DFT results

1. interstitial H in amorphous In-Si-Zn oxide (In:Si:Zn = 3:1:2), 145-atom sample no. 3: r2SCAN + transition-state theory (remark: a learned potential made the glass; not checked against measurements) ratio of the proton's diffusivity to the deuteron's (at 100 °C) 1.4, ratio of the proton's diffusivity to the deuteron's (at 200 °C) 1.3, ratio of the proton's diffusivity to the deuteron's (at 300 °C) 1.3, ratio of the proton's diffusivity to the deuteron's (at 400 °C) 1.3
2. H at an interstitial site in amorphous Ga-Zn oxide (Ga:Zn = 2:1 at. ratio), independent structural model 8 with 168 atoms: r2SCAN + transition-state theory (remark: a learned potential made the glass; not checked against measurements) ratio of the proton's diffusivity to the deuteron's (at 100 °C) 1.3, ratio of the proton's diffusivity to the deuteron's (at 200 °C) 1.2, ratio of the proton's diffusivity to the deuteron's (at 300 °C) 1.1, ratio of the proton's diffusivity to the deuteron's (at 400 °C) 1.1
3. interstitial H in amorphous In-Ga-Zn oxide (In:Ga:Zn = 1:2:1), 171-atom sample no. 1: r2SCAN + transition-state theory (remark: a learned potential made the glass; not checked against measurements) ratio of the proton's diffusivity to the deuteron's (at 200 °C) 1.8, ratio of the proton's diffusivity to the deuteron's (at 300 °C) 1.7, ratio of the proton's diffusivity to the deuteron's (at 400 °C) 1.6
4. hydrogen interstitial (H_i) in a-In-Hf-Zn-O with In:Hf:Zn = 3:1:2, independent structural model 4 with 145 atoms: r2SCAN + transition-state theory (remark: a learned potential made the glass; not checked against measurements) ratio of the proton's diffusivity to the deuteron's (at 100 °C) 3.9, ratio of the proton's diffusivity to the deuteron's (at 200 °C) 2.5, ratio of the proton's diffusivity to the deuteron's (at 300 °C) 1.9, ratio of the proton's diffusivity to the deuteron's (at 400 °C) 1.7